Calculated properties

| Compound | Symmetry | Theory | Result |
|---|---|---|---|
| CePuAl4 | F-43m | r²SCAN | saturation magnetisation μ_0M_s 0.66 T; electron spin polarisation at εF 29 % |
| AgGa3La | I4mm | r²SCAN | ε2 at 0.5 eV excluding the intraband (Drude) term 55; ε2 at 0.75 eV excluding the intraband (Drude) term 70; ε2 at 1 eV excluding the intraband (Drude) term 37; ε2 at 1.25 eV excluding the intraband (Drude) term 29; ε2 at 1.5 eV excluding the intraband (Drude) term 28; ε2 at 2 eV excluding the intraband (Drude) term 24 |
| UTcS3 | Pnma | r²SCAN | U 6d PDOS per atom integrated over occupied states 2.4; U 5f PDOS per atom integrated over occupied states 3.0; EF-referenced center of mass of the occupied U 5f partial DOS -0.88 eV; Tc 4d PDOS per atom integrated over occupied states 5.9; EF-referenced center of mass of the occupied Tc 4d partial DOS -2.35 eV; S 3p PDOS per atom integrated over occupied states 4.4 |
| AgGaZn2 | Imm2 | r²SCAN | reflection dip wavelength λ_dip 510 nm; R at the reflectance dip 77 % |
| MnGe2I6 | P-31m | r2SCAN+U+rVV10 | distance to the convex hull 1 meV/atom; ρ 5.06 g/cm3; formation enthalpy with spin-orbit coupling -0.472 eV atom⁻¹ |
| Cu2ScY2 | P4/mbm | r²SCAN | EFG Vzz (Cu) 4.35 ×10²¹ V/m²; electric field gradient asymmetry η at the copper nucleus 0.41; Cu quadrupolar coupling constant CQ (absolute value) 23.1 MHz; Cu NQR frequency ν_NQR (highest line) 11.9 MHz |
| IrNi6Pt | P4/mmm | r²SCAN | volume-normalized absorption cross section of a small nanosphere in water (400–700 nm) 12 μm²/μm³; volume-normalized absorption cross section of a small nanosphere in water (700–1350 nm) 3.3 μm²/μm³ |
| H3La3O8V | P2_1/m | r2SCAN+U | computed band gap 1.86 eV |
| VFeCoNi | Pmmm | r²SCAN | unscreened Drude plasma energy 4.04 eV; lowest of the three principal unscreened plasma energies 3.68 eV; position of the lowest plasmon resonance 13.02 eV; αs (opaque sample) 37 %; daylight transmittance of a 10 nm film 9 %; spectral width of the indefinite-permittivity range 0.00 eV |
| C17H15NS | P2_1 | r2SCAN+rVV10 | computed lowest direct bandgap 2.68 eV |
| C22H24CoN4O8 | P-1 | r2SCAN+rVV10 | ΘCW -0.65 K |
| Co2InLa2 | Cmmm | r²SCAN | La 5d PDOS per atom integrated over occupied states 2.3; EF-referenced center of mass of the occupied La 5d partial DOS -1.93 eV; La 4f PDOS per atom integrated over occupied states 0.2; EF-referenced center of mass of the occupied La 4f partial DOS -1.29 eV; Co 3d PDOS per atom integrated over occupied states 7.8; EF-referenced center of mass of the occupied Co 3d partial DOS -2.16 eV |